Computed values

At the r²SCAN+rVV10 level, the band of the rock of CH3 bonded to C (mixed with the skeletal bend at N bonded to two C and Hf; the 7th highest in wavenumber of 7 such; one mode per cell) at the reacting site after the step O-H* + Hf(NEt2)4 → O-Hf(NEt2)3* + HNEt2 on α-cristobalite SiO2(101) with 4.9 single silanols per nm² (1.6 nm² cell) (remark: the product may have lower forms; less sure, as it couples to atoms that were held) shows a portion of the band attributable to the stated motion of 41 %.